{"compound": "Cl on O's site in amorphous Ga-Zn oxide (Ga:Zn = 5:1)", "system": "at an O site originally bonded to Ga at 1.83 Å, Ga at 1.84 Å, Ga at 1.92 Å", "method": "HSE06 (relaxed in HSE06)", "remark": "a learned potential made the glass; not checked against measurements; one site in one model", "reaction energy Er for occupying the vacant O site from ½Cl₂ (charge state going from 0 to +1, electron chemical potential at the CBM, negative if downhill) [eV]": 0.42, "reaction energy Er for occupying the vacant O site from ½Cl₂ (charge state going from +2 to +1, electron chemical potential at the CBM, negative if downhill) [eV]": -2.15}